We ran DFT-r2SCAN on Ta4IrAu3Al4 [Amm2] (at 10 GPa) and found that its electronic density of states near the Fermi level (within about 0.4 eV) is 0.475 states/eV per atom. When Cu2SnTe3 [Cmc21, No. 36] (-1% (001) biaxial strain) is calculated with DFT-PBEsol, the electronic density of states near the Fermi level (within about 0.4 eV) is 0.329 states/eV per atom, the E(ε) − E(0) is 1.711 meV per atom and the average in-plane stress (tensile positive) is -0.937 GPa. We ran OFR2 on ZrMn2Pd9 [P4/mmm, No. 123] and found that its electronic density of states near the Fermi level (within about 0.4 eV) is 0.705 states/eV per atom, its spin polarisation near the Fermi level is 4.64 % and its maximum local spin moment is 3.948 μB. We ran rev-vdW-DF2 on GaP5 [Cc, No. 9] (6 GPa) and found that its electronic density of states near the Fermi level (within about 0.4 eV) is 0.252 states/eV per atom.